La2Pt [#166] by r²SCAN => theoretical density 7.80 g/cc, formation energy ΔE_cp relative to the most competing phases 64 meV/atom, cohesive energy (E_coh) 5.37 eV/atom, Fermi-level density of states 1.19 per eV per atom